Calculated properties

Crystal; Space group; Case; Method; Volume per atom [Å³/atom]
Cu5Ni2; R-3m, No. 166; (0001) in-plane biaxial strain of -2.4%; MEAM (force field); 11